Calculated properties

When Ba$_{2}$LaNbO$_{6}$ (barium lanthanum niobium oxide) (C2/m, #12) (+1.5% biaxial strain in the (010) plane) is calculated with DFT-r2SCAN, the maximum first-shell La–neighbour separation r$_{max}$ is 2.431 Å and the strain along the (010) plane normal is -1.285 %.

When a sheet of CeLaTe6 (-1% biaxial strain in its plane) is calculated with DFT-PBEsol (remark: doubtful), the maximum first-shell La–neighbour separation r$_{max}$ is 3.358 Å.

When LaB$_{2}$O$_{4}$Cl (P-1, #2) (at 4 GPa) is calculated with DFT-PBEsol, the maximum first-shell La–neighbour separation r$_{max}$ is 2.675 Å and the (V − V$_{0}$)/V$_{0}$ is -4.883 %.

When LaTaN2F2 (Cmc21) is calculated with DFT-PBE, the maximum first-shell La–neighbour separation r$_{max}$ is 2.693 Å.

We ran DFT-PBE on AgLaSTe (P2$_{1}$/c, #14) (+1.6% biaxial strain in the (010) plane) and found that its maximum first-shell La–neighbour separation r$_{max}$ is 3.017 Å and its strain along the (010) plane normal is -1.322 %.